DFT results

LAK on r2SCAN geometries gives an H atom (neighbours Zn at 1.65 Å (which has 3 O), In at 1.85 Å (4 O); nearest O at 2.74 and 2.88 Å) at interstitial H (charge -1; as H on metal; nearest metals Zn at 1.7 Å, In at 1.9 Å, Ga at 3.1 Å, Ga at 3.4 Å and Zn at 3.4 Å) in low-density a-InGaZnO₄ model with ρ = 5.53 g·cm⁻³ (remark: such values missed their lab check, which had only other elements; a learned potential made the glass; usually not the lowest form at this charge) a ²H quadrupole coupling constant C_Q of 0.081 MHz and an asymmetry parameter η of the electric field gradient tensor of 0.17.
LAK on r2SCAN geometries gives an H atom (neighbours Zn at 1.68 Å (which has 3 O), Zn at 1.77 Å (3 O), In at 2.25 Å (4 O); nearest O at 2.73 and 2.90 Å) at an O vacancy holding one H (charge +1; as H on metal; the missing O was bonded to 1 In, 1 Ga and 2 Zn; nearest metals Zn at 2.0 Å, Zn at 2.0 Å, In at 2.2 Å, Ga at 2.5 Å and Zn at 3.4 Å) in a-InGaZnO (In:Ga:Zn = 1:1:2) (remark: such values missed their lab check, which had only other elements; a learned potential made the glass) a ²H quadrupole coupling constant C_Q of -0.041 MHz and an asymmetry parameter η of the electric field gradient tensor of 0.57.
LAK on r2SCAN geometries predicts that an H atom (neighbours Ga at 1.55 Å (which has 4 O); nearest O at 2.33 and 2.43 Å) at interstitial H (charge -1; as H on metal; nearest metals Ga at 1.5 Å, Zn at 2.6 Å, Ga at 3.0 Å, Ga at 3.0 Å and Ga at 3.1 Å) in amorphous In-Ga-Zn oxide (In:Ga:Zn = 1:3:2) (remark: such values missed their lab check, which had only other elements; a learned potential made the glass; usually not the lowest form at this charge) has a ²H quadrupole coupling constant C_Q of 0.080 MHz and an asymmetry parameter η of the electric field gradient tensor of 0.07.
HSE06 on r2SCAN geometries gives an H atom (of a hydroxyl; nearest O at 0.991 and 1.64 Å; its O has Zn at 1.92 Å (which has 4 O), In at 2.06 Å (5 O)) at interstitial H (charge -1; as a hydroxyl; nearest metals Zn at 2.4 Å, Ga at 2.5 Å, In at 2.5 Å, In at 3.0 Å and Ga at 3.2 Å) in a-InGaZnO (In:Ga:Zn = 2:2:1) (remark: such values missed their lab check, which had only other elements; a learned potential made the glass; it may ionize in a larger cell; metals trap two of the electrons, and in HSE06 such forms are almost never as stable as charge +1) a ²H quadrupole coupling constant C_Q of 0.209 MHz and an asymmetry parameter η of the electric field gradient tensor of 0.09.
HSE06 on r2SCAN geometries gives an H atom (neighbours In at 1.85 Å (which has 5 O), In at 1.97 Å (5 O); nearest O at 2.46 and 2.50 Å) at an O vacancy holding one H (charge -1; as H on metal; the missing O was bonded to 4 In; nearest metals Ga at 1.7 Å, In at 1.7 Å, In at 1.8 Å, In at 3.2 Å and Zn at 3.6 Å) in a-InGaZnO (In:Ga:Zn = 4:1:1) (remark: such values missed their lab check, which had only other elements; a learned potential made the glass; it may ionize in a larger cell; metals trap two of the electrons, and in HSE06 such forms are almost never as stable as charge +1) a ²H quadrupole coupling constant C_Q of 0.063 MHz and an asymmetry parameter η of the electric field gradient tensor of 0.06.
HSE06 on r2SCAN geometries predicts that an H atom (neighbours In at 1.81 Å (which has 5 O), In at 2.29 Å (5 O), In at 2.42 Å (5 O); nearest O at 2.44 and 2.63 Å) at interstitial H (charge -1; as H on metal; nearest metals In at 1.8 Å, In at 2.3 Å, In at 2.4 Å, Zn at 2.7 Å and In at 3.4 Å) in amorphous In-Ga-Zn oxide (In:Ga:Zn = 5:1:3) (remark: such values missed their lab check, which had only other elements; a learned potential made the glass; usually not the lowest form at this charge; includes a lasting rearrangement of the glass) has a ²H quadrupole coupling constant C_Q of 0.049 MHz and an asymmetry parameter η of the electric field gradient tensor of 0.36.
LAK on r2SCAN geometries gives an H atom (of a hydroxyl; nearest O at 1.043 and 1.45 Å; its O has Ga at 2.02 Å (which has 3 O), In at 2.19 Å (5 O), In at 2.29 Å (7 O)) at interstitial H (charge -1; as a hydroxyl; nearest metals Ga at 2.4 Å, In at 2.7 Å, In at 2.7 Å, In at 2.8 Å and In at 2.8 Å) in a-InGaZnO (In:Ga:Zn = 2:1:1) (remark: such values missed their lab check, which had only other elements; a learned potential made the glass; metals trap two of the electrons, and in HSE06 such forms are almost never as stable as charge +1) a ²H quadrupole coupling constant C_Q of 0.107 MHz and an asymmetry parameter η of the electric field gradient tensor of 0.06.
HSE06 on r2SCAN geometries predicts that an H atom (neighbours Ga at 1.62 Å (which has 3 O), Zn at 1.84 Å (3 O); nearest O at 2.66 and 2.80 Å) at an O vacancy holding two H (charge 0; as two H on metals; the missing O was bonded to 1 Ga and 3 Zn; nearest metals Ga at 1.9 Å, Zn at 2.0 Å, Zn at 2.0 Å, Zn at 2.3 Å and Ga at 3.4 Å) in a-InGaZnO (In:Ga:Zn = 1:3:6) (remark: such values missed their lab check, which had only other elements; a learned potential made the glass) has a ²H quadrupole coupling constant C_Q of 0.075 MHz and an asymmetry parameter η of the electric field gradient tensor of 0.24.
LAK on r2SCAN geometries predicts that an H atom (neighbours Ga at 1.67 Å (which has 4 O), Ga at 1.80 Å (4 O); nearest O at 2.33 and 2.37 Å) at an O vacancy holding two H (charge 0; as two H on metals; the missing O was bonded to 4 Ga; nearest metals Ga at 1.8 Å, Ga at 2.1 Å, Ga at 2.2 Å, Ga at 2.3 Å and Ga at 3.2 Å) in amorphous Ga2O3 (remark: such values missed their lab check, which had only other elements; a learned potential made the glass; the sign means little, as η is near 1) has a ²H quadrupole coupling constant C_Q of 0.052 MHz and an asymmetry parameter η of the electric field gradient tensor of 0.90.
LAK on r2SCAN geometries predicts that an H atom (of a hydroxyl; nearest O at 0.982 and 1.79 Å; its O has In at 2.13 Å (which has 6 O), In at 2.13 Å (5 O)) at interstitial H (charge +1; as a hydroxyl; nearest metals Ga at 2.4 Å, In at 2.7 Å, In at 2.8 Å, Ga at 3.1 Å and Ga at 3.3 Å) in amorphous oxide of In and Ga in the atomic ratio 1:1 (remark: such values missed their lab check, which had only other elements; a learned potential made the glass) has a ²H quadrupole coupling constant C_Q of 0.237 MHz and an asymmetry parameter η of the electric field gradient tensor of 0.07.
r²SCAN predicts that an H atom (neighbours Zn at 1.67 Å (which has 3 O), In at 1.96 Å (4 O); nearest O at 2.57 and 2.77 Å) at interstitial H (charge -1; as H on metal; nearest metals Zn at 1.7 Å, In at 2.0 Å, Zn at 3.0 Å, In at 3.0 Å and Zn at 3.5 Å) in amorphous In-Ga-Zn oxide (In:Ga:Zn = 2:1:3) (remark: such values missed their lab check, which had only other elements; a learned potential made the glass; usually not the lowest form at this charge) has a ²H quadrupole coupling constant C_Q of 0.062 MHz and an asymmetry parameter η of the electric field gradient tensor of 0.23.
LAK on r2SCAN geometries gives an H atom (neighbours In at 1.75 Å (which has 5 O); nearest O at 2.51 and 2.52 Å) at interstitial H (charge -1; as H on metal; nearest metals In at 1.8 Å, Ga at 2.2 Å, Ga at 2.7 Å, Zn at 3.1 Å and In at 3.1 Å) in a-InGaZnO (In:Ga:Zn = 1:2:1) (remark: such values missed their lab check, which had only other elements; a learned potential made the glass; usually not the lowest form at this charge) a ²H quadrupole coupling constant C_Q of 0.063 MHz and an asymmetry parameter η of the electric field gradient tensor of 0.04.
LAK on r2SCAN geometries gives an H atom (neighbours Ga at 1.58 Å (which has 3 O), In at 2.24 Å (5 O); nearest O at 2.64 and 2.64 Å) at interstitial H (charge -1; as H on metal; nearest metals Ga at 1.6 Å, In at 2.2 Å, Zn at 3.2 Å, Zn at 3.3 Å and Zn at 3.3 Å) in amorphous In-Ga-Zn oxide (In:Ga:Zn = 3:1:2) (remark: such values missed their lab check, which had only other elements; a learned potential made the glass; usually not the lowest form at this charge) a ²H quadrupole coupling constant C_Q of 0.082 MHz and an asymmetry parameter η of the electric field gradient tensor of 0.11.
HSE06 on r2SCAN geometries predicts that an H atom (neighbours Ga at 1.61 Å (which has 3 O), Zn at 1.79 Å (4 O); nearest O at 2.71 and 2.76 Å) at an O vacancy holding two H (charge 0; as two H on metals; the missing O was bonded to 2 Ga and 1 Zn; nearest metals Zn at 1.9 Å, Ga at 1.9 Å, Ga at 2.1 Å, Ga at 3.0 Å and Ga at 3.1 Å) in a-InGaZnO (In:Ga:Zn = 1:1:4) (remark: such values missed their lab check, which had only other elements; a learned potential made the glass; includes a lasting rearrangement of the glass) has a ²H quadrupole coupling constant C_Q of 0.092 MHz and an asymmetry parameter η of the electric field gradient tensor of 0.12.
LAK on r2SCAN geometries predicts that an H atom (neighbours Ga at 1.65 Å (which has 3 O), Ga at 1.75 Å (4 O); nearest O at 2.53 and 2.53 Å) at an O vacancy holding one H (charge -1; as H on metal; the missing O was bonded to 1 In and 2 Ga; nearest metals Ga at 1.6 Å, Ga at 2.2 Å, In at 2.5 Å, Ga at 2.7 Å and Ga at 3.5 Å) in a-InGaZnO (In:Ga:Zn = 2:3:1) (remark: such values missed their lab check, which had only other elements; a learned potential made the glass; it may ionize in a larger cell; metals trap two of the electrons, and in HSE06 such forms are almost never as stable as charge +1) has a ²H quadrupole coupling constant C_Q of 0.103 MHz and an asymmetry parameter η of the electric field gradient tensor of 0.06.
LAK on r2SCAN geometries gives an H atom (neighbours Ga at 1.59 Å (which has 3 O); nearest O at 2.56 and 2.68 Å) at an O vacancy holding one H (charge +1; as H on metal; the missing O was bonded to 1 In and 2 Ga; nearest metals Ga at 1.9 Å, Ga at 2.0 Å, In at 2.3 Å, In at 3.3 Å and Ga at 3.5 Å) in amorphous oxide of In and Ga in the atomic ratio 1:2 (remark: such values missed their lab check, which had only other elements; a learned potential made the glass) a ²H quadrupole coupling constant C_Q of 0.069 MHz and an asymmetry parameter η of the electric field gradient tensor of 0.12.
HSE06 on r2SCAN geometries gives an H atom (neighbours Zn at 1.66 Å (which has 4 O), In at 2.01 Å (5 O); nearest O at 2.66 and 2.69 Å) at an O vacancy holding one H (charge -1; as H on metal; the missing O was bonded to 2 In and 2 Zn; nearest metals Zn at 2.0 Å, In at 2.3 Å, In at 2.4 Å, Ga at 2.5 Å and Zn at 2.6 Å) in a-InGaZnO (In:Ga:Zn = 3:1:1) (remark: such values missed their lab check, which had only other elements; a learned potential made the glass; it may ionize in a larger cell; metals trap two of the electrons, and in HSE06 such forms are almost never as stable as charge +1) a ²H quadrupole coupling constant C_Q of 0.047 MHz and an asymmetry parameter η of the electric field gradient tensor of 0.53.
HSE06 on r2SCAN geometries gives an H atom (neighbours Ga at 1.83 Å (which has 4 O), In at 1.87 Å (4 O), Zn at 2.03 Å (4 O); nearest O at 2.40 and 2.62 Å) at an O vacancy holding one H (charge +1; as H on metal; the missing O was bonded to 1 In, 1 Ga and 2 Zn; nearest metals Ga at 1.8 Å, Zn at 2.0 Å, In at 2.1 Å, Zn at 2.7 Å and Zn at 3.0 Å) in a-InGaZnO (In:Ga:Zn = 5:1:6) (remark: such values missed their lab check, which had only other elements; a learned potential made the glass) a ²H quadrupole coupling constant C_Q of 0.052 MHz and an asymmetry parameter η of the electric field gradient tensor of 0.55.
r²SCAN gives an H atom (neighbours Ga at 1.69 Å (which has 4 O), In at 1.98 Å (5 O); nearest O at 2.54 and 2.57 Å) at an O vacancy holding one H (charge +1; as H on metal; the missing O was bonded to 1 In and 3 Ga; nearest metals Ga at 2.0 Å, In at 2.3 Å, Ga at 2.4 Å, Ga at 2.9 Å and In at 3.6 Å) in amorphous oxide of In and Ga in the atomic ratio 1:5 (remark: such values missed their lab check, which had only other elements; a learned potential made the glass) a ²H quadrupole coupling constant C_Q of 0.078 MHz and an asymmetry parameter η of the electric field gradient tensor of 0.03.
r²SCAN gives an H atom (neighbours Ga at 1.58 Å (which has 3 O), Ga at 1.86 Å (4 O); nearest O at 2.42 and 2.44 Å) at interstitial H (charge -1; as H on metal; nearest metals Ga at 1.6 Å, Ga at 1.9 Å, Ga at 2.6 Å, Zn at 2.7 Å and Zn at 3.2 Å) in amorphous oxide of Ga and Zn in the atomic ratio 2:1 (remark: such values missed their lab check, which had only other elements; a learned potential made the glass; usually not the lowest form at this charge) a ²H quadrupole coupling constant C_Q of 0.085 MHz and an asymmetry parameter η of the electric field gradient tensor of 0.25.
HSE06 on r2SCAN geometries predicts that an H atom (neighbours In at 1.89 Å (which has 5 O), In at 1.98 Å (5 O), In at 2.00 Å (5 O); nearest O at 2.39 and 2.39 Å) at an O vacancy holding one H (charge +1; as H on metal; the missing O was bonded to 4 In; nearest metals In at 2.2 Å, In at 2.3 Å, In at 2.5 Å, In at 2.7 Å and Zn at 2.9 Å) in amorphous oxide of In and Zn in the atomic ratio 5:1 (remark: such values missed their lab check, which had only other elements; a learned potential made the glass) has a ²H quadrupole coupling constant C_Q of -0.044 MHz and an asymmetry parameter η of the electric field gradient tensor of 0.43.